First-principles data

GGA-PBEsol run on monoclinic ordered Mg0.25Cd0.25Zn0.5O [Pm, no. 6] (remark: doubtful) finished: ε∞ (isotropic average) = 5.275
GGA-PBEsol run on YScNb2O8 [P2] finished: ε∞ (isotropic average) = 5.323, isotropically averaged refractive index n(λ → ∞) = 2.307